We ran r2SCAN meta-GGA on scandium titanium nitride (Sc2Ti2N3) (No. 12) and found that its elongation of the equilibrium shape is 1.18, its flatness of the equilibrium shape is 1.012, its share of the equilibrium shape on its main form of face is 69 %, its mean surface energy of the equilibrium shape is 1.64 J/m², its formation energy of a 5 nm particle is -1.650 eV per atom and its sphericity of the equilibrium shape is 0.82.

We ran r2SCAN meta-GGA on calcium tin oxide (Ca2SnO4) (No. 55) and found that its elongation of the equilibrium shape is 1.436, its flatness of the equilibrium shape is 1.07, its share of the equilibrium shape on its main form of face is 37 %, its mean surface energy of the equilibrium shape is 1.16 J/m², its formation energy of a 5 nm particle is -2.605 eV per atom and its sphericity of the equilibrium shape is 0.90.

When praseodymium iridium bromide (PrIrBr) (No. 164) is calculated with r²SCAN+D4, the elongation of the equilibrium shape is 1, the flatness of the equilibrium shape is 12.48, the share of the equilibrium shape on its main form of face is 86 %, the mean surface energy of the equilibrium shape is 0.21 J/m² and the sphericity of the equilibrium shape is 0.39.

We ran r2SCAN meta-GGA on NiAs-type BaO (No. 194) and found that its elongation of the equilibrium shape is 1.01, its flatness of the equilibrium shape is 1, its share of the equilibrium shape on its main form of face is 42 %, its mean surface energy of the equilibrium shape is 0.68 J/m², its formation energy of a 5 nm particle is -2.636 eV per atom and its sphericity of the equilibrium shape is 0.96.

When perovskite BiSrO3 is calculated with r2SCAN meta-GGA, the elongation of the equilibrium shape is 1.009, the flatness of the equilibrium shape is 1.02, the share of the equilibrium shape on its main form of face is 28 %, the mean surface energy of the equilibrium shape is 0.72 J/m², the formation energy of a 5 nm particle is -1.907 eV per atom and the sphericity of the equilibrium shape is 0.94.

We ran r2SCAN meta-GGA on Sc3AlN2 (P63/mmc) and found that its elongation of the equilibrium shape is 1.38, its flatness of the equilibrium shape is 1, its share of the equilibrium shape on its main form of face is 55 %, its mean surface energy of the equilibrium shape is 1.58 J/m², its formation energy of a 5 nm particle is -1.385 eV per atom and its sphericity of the equilibrium shape is 0.92.

When lanthanum gadolinium oxide (La2GdO3) (No. 164) is calculated with r2SCAN meta-GGA, the elongation of the equilibrium shape is 1, the flatness of the equilibrium shape is 1.02, the mean surface energy of the equilibrium shape is 0.95 J/m², the formation energy of a 5 nm particle is -2.920 eV per atom and the sphericity of the equilibrium shape is 0.931.

When manganese cobalt boride (Mn2CoB2) (No. 65) is calculated with r²SCAN+rVV10, the elongation of the equilibrium shape is 1.04, the flatness of the equilibrium shape is 1.07, the share of the equilibrium shape on its main form of face is 33 %, the mean surface energy of the equilibrium shape is 3.023 J/m², the formation energy of a 5 nm particle is -0.174 eV per atom and the sphericity of the equilibrium shape is 0.95.

We ran r2SCAN meta-GGA on NbO (Pm-3m) and found that its elongation of the equilibrium shape is 1, its flatness of the equilibrium shape is 1, its share of the equilibrium shape on its main form of face is 64.7 %, its mean surface energy of the equilibrium shape is 1.81 J/m², its formation energy of a 5 nm particle is -2.029 eV per atom and its sphericity of the equilibrium shape is 0.90.

When Hf3CN2 (Immm) is calculated with r2SCAN meta-GGA, the elongation of the equilibrium shape is 1.01, the flatness of the equilibrium shape is 1.02, the mean surface energy of the equilibrium shape is 1.81 J/m², the formation energy of a 5 nm particle is -1.486 eV per atom and the sphericity of the equilibrium shape is 0.82.

We ran r²SCAN+rVV10 on Ca2Pd2In (C2/c) and found that its elongation of the equilibrium shape is 1.07, its flatness of the equilibrium shape is 1.007, its share of the equilibrium shape on its main form of face is 17 %, its mean surface energy of the equilibrium shape is 1.08 J/m², its formation energy of a 5 nm particle is -0.561 eV per atom and its sphericity of the equilibrium shape is 0.96.

When the Ca-Zn compound Ca6Zn23 (No. 225) is calculated with r²SCAN+rVV10, the elongation of the equilibrium shape is 1, the flatness of the equilibrium shape is 1, the share of the equilibrium shape on its main form of face is 36 %, the mean surface energy of the equilibrium shape is 1.155 J/m², the formation energy of a 5 nm particle is -0.095 eV per atom and the sphericity of the equilibrium shape is 0.98.

We ran r²SCAN+rVV10 on ordered Ta0.25Nb0.75Te2 (No. 187) and found that its elongation of the equilibrium shape is 1 and its flatness of the equilibrium shape is 3.43.

When the Ni-Cu compound Ni3Cu (No. 139) is calculated with r2SCAN meta-GGA, the elongation of the equilibrium shape is 1.001, the flatness of the equilibrium shape is 1, the mean surface energy of the equilibrium shape is 2.11 J/m², the formation energy of a 5 nm particle is 0.224 eV per atom and the sphericity of the equilibrium shape is 0.92.

When the Ti-Rh-In compound Ti5Rh6In (No. 10) is calculated with r²SCAN+rVV10, the elongation of the equilibrium shape is 1.04, the flatness of the equilibrium shape is 1.09, the share of the equilibrium shape on its main form of face is 30.3 %, the mean surface energy of the equilibrium shape is 2.00 J/m², the formation energy of a 5 nm particle is -0.542 eV per atom and the sphericity of the equilibrium shape is 0.91.

When La4As2I3 (No. 164) is calculated with r²SCAN+rVV10, the elongation of the equilibrium shape is 1, the flatness of the equilibrium shape is 5.462, the share of the equilibrium shape on its main form of face is 73 %, the mean surface energy of the equilibrium shape is 0.25 J/m², the formation energy of a 5 nm particle is -1.624 eV per atom and the sphericity of the equilibrium shape is 0.57.

We ran r2SCAN meta-GGA on monoclinic Lu2O3 (C2/m) and found that its elongation of the equilibrium shape is 1.003, its flatness of the equilibrium shape is 1.33, its share of the equilibrium shape on its main form of face is 28 %, its mean surface energy of the equilibrium shape is 1.20 J/m², its formation energy of a 5 nm particle is -3.686 eV per atom and its sphericity of the equilibrium shape is 0.88.

We ran r²SCAN+rVV10 on vanadium gallium nitride (V3Ga2N) (No. 213) and found that its elongation of the equilibrium shape is 1, its flatness of the equilibrium shape is 1, its mean surface energy of the equilibrium shape is 2.25 J/m², its formation energy of a 5 nm particle is -0.533 eV per atom and its sphericity of the equilibrium shape is 0.98.

We ran r2SCAN meta-GGA on titanium hydride (Ti8H) (No. 164) and found that its elongation of the equilibrium shape is 1.02, its flatness of the equilibrium shape is 1, its share of the equilibrium shape on its main form of face is 21 %, its mean surface energy of the equilibrium shape is 2.05 J/m², its formation energy of a 5 nm particle is 0.200 eV per atom and its sphericity of the equilibrium shape is 0.97.

When manganese niobium sulfide (Mn2NbS6) (No. 12) is calculated with r²SCAN+rVV10, the elongation of the equilibrium shape is 1.243, the flatness of the equilibrium shape is 2.8, the share of the equilibrium shape on its main form of face is 56 %, the mean surface energy of the equilibrium shape is 0.34 J/m², the formation energy of a 5 nm particle is -0.831 eV per atom and the sphericity of the equilibrium shape is 0.75.

When Pd4AlSi (Pnma) is calculated with r2SCAN meta-GGA, the elongation of the equilibrium shape is 1.02, the flatness of the equilibrium shape is 1.011, the share of the equilibrium shape on its main form of face is 29 %, the mean surface energy of the equilibrium shape is 1.55 J/m², the formation energy of a 5 nm particle is -0.546 eV per atom and the sphericity of the equilibrium shape is 0.96.

We ran r2SCAN meta-GGA on the Ti-Zn-Ga compound TiZn3Ga3 (No. 166) (remark: with most of the surface rearranged) and found that its elongation of the equilibrium shape is 1, its flatness of the equilibrium shape is 1.18, its share of the equilibrium shape on its main form of face is 48 %, its mean surface energy of the equilibrium shape is 1.16 J/m², its formation energy of a 5 nm particle is -0.062 eV per atom and its sphericity of the equilibrium shape is 0.93.

When ordered In0.75Ga0.25Sb (No. 121) is calculated with r²SCAN+rVV10, the elongation of the equilibrium shape is 1, the flatness of the equilibrium shape is 1.01, the share of the equilibrium shape on its main form of face is 56 %, the mean surface energy of the equilibrium shape is 0.59 J/m², the formation energy of a 5 nm particle is -0.040 eV per atom and the sphericity of the equilibrium shape is 0.93.

When titanium tungsten carbide (Ti3WC4) (No. 166) is calculated with r2SCAN meta-GGA, the elongation of the equilibrium shape is 1, the flatness of the equilibrium shape is 1, the share of the equilibrium shape on its main form of face is 100 %, the mean surface energy of the equilibrium shape is 1.599 J/m², the formation energy of a 5 nm particle is -0.598 eV per atom and the sphericity of the equilibrium shape is 0.81.

When titanium silicide (Ti2Si) (No. 194) is calculated with r2SCAN meta-GGA, the elongation of the equilibrium shape is 1, the flatness of the equilibrium shape is 1.08, the share of the equilibrium shape on its main form of face is 49 %, the mean surface energy of the equilibrium shape is 2.014 J/m² and the formation energy of a 5 nm particle is -0.417 eV per atom.

When calcium copper zinc phosphide (Ca3Cu2Zn2P4) (No. 164) is calculated with r²SCAN+rVV10, the elongation of the equilibrium shape is 1, the flatness of the equilibrium shape is 1.413, the share of the equilibrium shape on its main form of face is 41 %, the mean surface energy of the equilibrium shape is 0.98 J/m², the formation energy of a 5 nm particle is -0.781 eV per atom and the sphericity of the equilibrium shape is 0.90.

When Nd5GeS4 (I4/m) is calculated with r²SCAN+rVV10, the elongation of the equilibrium shape is 1, the flatness of the equilibrium shape is 1.01, the mean surface energy of the equilibrium shape is 0.86 J/m², the formation energy of a 5 nm particle is -1.937 eV per atom, the sphericity of the equilibrium shape is 0.82 and the share of the equilibrium shape on {001} is 34.3 %.

We ran r²SCAN+rVV10 on Cu2GeTe2Se (Imm2) and found that its elongation of the equilibrium shape is 1.06, its flatness of the equilibrium shape is 1.018, its share of the equilibrium shape on its main form of face is 30 %, its mean surface energy of the equilibrium shape is 0.49 J/m², its formation energy of a 5 nm particle is -0.047 eV per atom and its sphericity of the equilibrium shape is 0.94.

When Zr4ZnGa10Al (P4mm) is calculated with r²SCAN+rVV10, the elongation of the equilibrium shape is 1, the flatness of the equilibrium shape is 1.05, the mean surface energy of the equilibrium shape is 1.53 J/m², the formation energy of a 5 nm particle is -0.318 eV per atom, the sphericity of the equilibrium shape is 0.94 and the share of the equilibrium shape on {001} is 12 %.

We ran r2SCAN meta-GGA on the Hf-Ir-Ga compound HfIrGa (No. 189) and found that its elongation of the equilibrium shape is 1, its flatness of the equilibrium shape is 1.279, its share of the equilibrium shape on its main form of face is 60 %, its mean surface energy of the equilibrium shape is 1.93 J/m², its formation energy of a 5 nm particle is -0.669 eV per atom and its sphericity of the equilibrium shape is 0.95.

When SbSi2Te4 (No. 12) is calculated with r²SCAN+rVV10, the elongation of the equilibrium shape is 1.1, the flatness of the equilibrium shape is 1.278, the share of the equilibrium shape on its main form of face is 25 %, the mean surface energy of the equilibrium shape is 0.30 J/m², the formation energy of a 5 nm particle is 0.173 eV per atom and the sphericity of the equilibrium shape is 0.93.

When YSc3O6 (Ia-3) is calculated with r2SCAN meta-GGA, the elongation of the equilibrium shape is 1, the flatness of the equilibrium shape is 1, the share of the equilibrium shape on its main form of face is 100 %, the mean surface energy of the equilibrium shape is 1.07 J/m², the formation energy of a 5 nm particle is -3.710 eV per atom and the sphericity of the equilibrium shape is 0.846.